Calculated properties

Task: estimate the transition-state theory on r2SCAN+rVV10 result for tricarbonyl(trimethylenemethane)ruthenium adsorbed on a full inhibitor layer of butylamine (bound by BuNH2 → C4H11N*; 1.7 per nm²) on a-Si3N4 slab terminated by NH2 (4.3 nm⁻²) and NH (4.3 nm⁻²) (surface cell area 1.16 nm²) (remark: not checked against measurements; one patch of a glass that a learned potential made; the reference layer relaxed to a lower form; the slab has a lower form; with estimated vibrations).
Answer: Arrhenius parameter E_a of molecular desorption at 250 °C 0.67 eV, log10 of the prefactor of molecular desorption in s⁻¹ at 250 °C 17.6, log10(k_des/s⁻¹) for molecular desorption at 150 °C 9.6, log10(k_des/s⁻¹) for molecular desorption at 250 °C 11.1 and log10(k_des/s⁻¹) for molecular desorption at 350 °C 12.1

Q: What does LC-ωPBE-D3(BJ)/SMD//B3LYP-D4 with no outer waters and a literature proton hydration energy give for the aqueous equilibrium C2H8O7P2 ⇌ C2H7O7P2⁻ + H⁺ (ligand, in any protonation state: 1-hydroxyethane-1,1-diphosphonate) (remark: the same calculation in ωB97M-V/SMD missed its lab check; the method's mean absolute error on like measurements is 3.8 log units)?
A: The acid ionization constant (pK_a) at 25 °C is -1.4.

Q: What does DFT-r2SCAN give for an O atom (bonded to 2 Ga and 2 Zn; to 2 Ga and 1 Zn without the defect; 3.56 Å from the defect) at an O vacancy holding two H (charge +2; as one H on metal and a hydroxyl; the missing O was bonded to 1 In, 2 Ga and 1 Zn; nearest metals Ga at 1.7 Å, Ga at 2.2 Å, In at 2.4 Å, Zn at 2.5 Å and Zn at 3.6 Å) in In-Ga-Zn oxide (amorphous, 1:2:1 metal atomic ratio) (remark: such values missed their lab check; a learned potential made the glass)?
A: The ¹⁷O C_Q is 4.12 MHz and the asymmetry parameter η of the electric field gradient tensor is 0.56.

Q: What does rev-vdW-DF2 give for Al(CH3CH(CH2)CH3)2Cl adsorbed on the Al-terminated γ-TiAl(110) surface (remark: some starts fell apart, so it may be short-lived)?
A: The ΔZPE of adsorption is -0.01 eV, the Bader charge on the adsorbate (net) is -0.98 e, the adsorption-induced work function change at a coverage of one adsorbate per 1.83 nm² is -0.01 eV and the wavenumber of the stiffest harmonic adsorbate mode is 3023 cm⁻¹.

Q: What does DFT-r2SCAN give for m-HfO2 (221) twin boundary?
A: The largest interstitial void radius, measured to the nearest nucleus is 2.18 angstrom.

Q: What does r2SCAN on PBEsol geometries give for randomly placed interstitial N atoms in MoSi2 (I4/mmm) (12.2 per 100 lattice sites) (remark: not fully relaxed)?
A: The approx. Mo share of PDOS(E_F) is 84 %, the approx. Si share of PDOS(E_F) is 10 % and the approx. N share of PDOS(E_F) is 5 %.

Q: What does ωB97M-V//ωB97X-D3(BJ) give for the gas-phase dissociative electron attachment e⁻ + Al(iPr)Cl → AlCl + iPr⁻ (remark: not checked against measurements)?
A: The thermochemical threshold at 0 K is 1.20 eV.

Q: What does DFT-r2SCAN give for an O atom (bonded to 3 Ga; 3.62 Å from the defect) at an O vacancy (charge 0; the missing O was bonded to 3 Ga; nearest metals Ga at 1.6 Å, Ga at 1.6 Å, Ga at 3.0 Å, Ga at 3.1 Å and Ga at 3.8 Å) in amorphous Ga2O3 (remark: not checked against measurements; a learned potential made the glass; with the core hole its sign may differ)?
A: The initial-state ΔBE(O 1s) vs. the O mean in the defect-free film is 0.10 eV and the O 1s binding energy shift without final-state effects, relative to the same atom in the absence of the defect is -0.08 eV.

Q: What does scalar-relativistic ωB97M-V give for the zinc–technetium neutral-atom pair in isolation (lowest state found, referenced to the free atoms) (remark: not checked against measurements)?
A: The interaction energy at a separation of 0.3 Å is 8201.5 eV, the interaction energy at a separation of 0.35 Å is 5518.5 eV, the interaction energy at a separation of 0.4 Å is 3817.9 eV, the interaction energy at a separation of 0.45 Å is 2731.5 eV, the interaction energy at a separation of 0.5 Å is 2012.2 eV and the interaction energy at a separation of 0.6 Å is 1062.9 eV.

Q: What does PW6B95-D3(BJ)//ωB97X-D3(BJ) give for the ligand redistribution ZrF4(g) + SiH2Cl2(g) → ZrClF3(g) + SiH2ClF(g) (remark: not checked against measurements)?
A: The enthalpy of reaction at 298 K is -22.3 kJ/mol.

Task: estimate the transition-state theory on rev-vdW-DF2//r2SCAN+rVV10 result for the reaction HfCl4 → HfCl3* + Cl* at a full inhibitor layer of benzaldehyde (bound by benzaldehyde → C7H5O* + ½ H2; 2.5 per nm²), less one molecule per cell, on bare Ru(0001) slab (1.57 nm² supercell, gas pressure 10 Pa) (remark: not checked against measurements; an unconfirmed saddle; the inhibitors move aside, over an unknown barrier; with estimated vibrations).
Answer: Arrhenius E_a of the reaction from the adsorbed state at 250 °C 0.84 eV, log10 k_fwd (k_fwd in s⁻¹, adsorbed reactant) at 250 °C 5.0 and log10 of the one-way (forward) rate per site in s⁻¹ at 250 °C, with no reverse reaction 3.2

Task: estimate the PBE0-D3(BJ) result for gaseous SiCl2(NCMe) (NCMe: acetonitrile).
Answer: Si-Cl bond distance, center to ligand 2.131 angstrom, Si-N bond distance, center to ligand 1.999 angstrom, q(Si) of the central atom, IAO 0.52 e and net atomic charge of the central silicon atom by Bader partitioning 1.57 e

Task: estimate the r2SCAN ΔSCF on HSE06 geometries result for a Si atom (bonded to 4 Si at 2.35 to 2.36 Å; 2.5 Å from the defect's centre; 8.4 Å into the Si from the interface) at interstitial H (charge -1; 8.2 Å into the Si from the interface) in a stack of SiO2 on Si(110) (remark: atoms' shifts narrowly missed their lab check; one small model of the interface; the frozen core made Si's shifts 12% too large in test molecules).
Answer: change in the same atom's Si 2p binding energy on introducing the defect -0.38 eV

Task: estimate the rev-vdW-DF2 result for an ordered monolayer of the alkyne C12H5F17 (R-C≡CH → RCC* + ½ H2, R = 1H,1H,2H,2H-perfluorodecyl) on unmodified molybdenum (110) (1-molecule cell, 2.86 molecules/nm²) (remark: not checked against measurements).
Answer: reaction energy per molecule relative to the uncoated surface and gas-phase molecules (negative = favorable) -4.07 eV, areal reaction energy ΔE/A (uncoated surface and gas as reference, ΔE < 0 favorable) -11.6 eV/nm² and bare-substrate work function 4.85 eV

Task: estimate the DFT-HSE06 result for a Si dangling bond (backed by two Si and one O) near the interface of Al2O3 on Si(001) (0.6 Å into the Si from interface 1, the upper (001) face of Si against Al2O3) (remark: one site in one model; shallow levels aren't counted).
Answer: q(E_F = E_VBM), Si 1 e and equilibrium defect charge for the Fermi level at E_C of Si -1 e

Task: estimate the r2SCAN+rVV10 result for single Na atom on freestanding 1H-MoS2 monolayer with two adjacent S column vacancies (four S atoms missing) (at the top of the penetration barrier).
Answer: sheet deformation energy 1.89 eV